We ran DFT-r2SCAN on Ru2FeW in P4/mmm and found that its computed energy band gap is 0.0 eV. We ran r²SCAN+rVV10 on NbTiS4 in C2/m and found that its Ti 3d PDOS at EF (states/eV/Ti atom) is 0.67, its Nb 4d PDOS at EF (states/eV/Nb atom) is 0.96 and its S 3p PDOS at EF (states/eV/S atom) is 0.15. We ran r²SCAN+rVV10 shifted to the HSE06 gap on NbTl2FrS4 in I-42m and found that its refractive index n (λ → ∞) is 2.40, its electronic contribution to the dielectric constant is 5.74, its index of refraction at 589 nm is 2.57, its birefringence in the long-wavelength limit is 0.222, its refractive-index anisotropy at 589 nm is 0.286 and its constringence is 10. When Ir15Co4Fe in P4/mmm is calculated with DFT-r2SCAN, the EFG Vzz (Fe) is -0.45 ×10²¹ V/m² and the asymmetry parameter of the electric field gradient at Fe is 0.00. When In2MgY3 in Cmmm is calculated with DFT-r2SCAN, the G is 32.0 GPa, the modulus of elasticity in tension is 80.9 GPa, the lateral contraction ratio ν is 0.27, the calculated density is 5.40 g/cm³, the modulus of hydrostatic compression is 57.4 GPa and the universal anisotropy index A^U is 2.6. We ran DFT-r2SCAN on Rb2ZnCl2F2 in I4/mmm and found that its ΔEf is -2.4 eV/atom. We ran r²SCAN+rVV10 on Y4PTe2S in P2/m and found that its mean interband ε″ (800–2500 nm) is 16. We ran r²SCAN+rVV10 on SnPt2Te3 in P-3m1 and found that its real part of the dielectric function at 633 nm is -2.5 and its imaginary part of the dielectric constant at a wavelength of 633 nm is 23. We ran r²SCAN + spin-orbit coupling on H3BO3 in P32 and found that its valence-band spin-splitting energy is 0.00 meV and its spin splitting ΔCB is 0.00 meV. When PaCrLi4O6 in C2 is calculated with r²SCAN+U, the hydrostatic pressure coefficient of the energy gap is 9.9 meV/GPa, the computed band-gap deformation potential dE_g/d ln V is -0.90 eV, the computed rate of change of the minimum vertical gap with the natural logarithm of volume is -0.59 eV, the volume dependence of the magnetic moment, ∂ln m/∂ln V is 0.05 and the modulus of hydrostatic compression is 90.8 GPa. When WCrK2N4 in P1 is calculated with DFT-HSE06, the computed energy band gap is 1.6 eV. When Hf2Ni3Rh3 in Pmmm is calculated with DFT-r2SCAN, the Hf magnetic moment is -0.08 μ_B. We ran DFT-r2SCAN on MgCO3 in Pnma and found that its electron mass parallel to the a-axis is 1.5 mₑ, its effective mass of electrons along the crystallographic c axis is 1.7 mₑ and its effective mass of electrons along the crystallographic b axis is 4.6 mₑ. When C6H8MnN10O2 in Aea2 is calculated with r²SCAN+rVV10, the magnitude of the O quadrupole coupling constant is 8.69 MHz and the maximum oxygen nuclear quadrupole resonance (NQR) frequency is 2.50 MHz. We ran DFT-r2SCAN on ZrCrCuS4 in P2/m and found that its S 3p-band center vs. VBM (occupied states) is -3.66 eV. When ordered Mo3Ge0.5Si0.5 in Pm-3 is calculated with DFT-r2SCAN, the 3p orbital population per Si atom (occupied states) is 2.8 and the occupied Si 3p band centre relative to EF is -4.43 eV.